Simulation summary

Within DFT-r2SCAN, orthorhombic CuInSb₂S₅ [Cmc2₁] is found to have a distance to the next valence band of 0.12 eV.
Within r²SCAN+rVV10, monoclinic GeIrS₃ [P2₁/m] is found to have a width of hyperbolic range of 0.09 eV and a mean interband ε2 from 800 to 2500 nm of 8.6.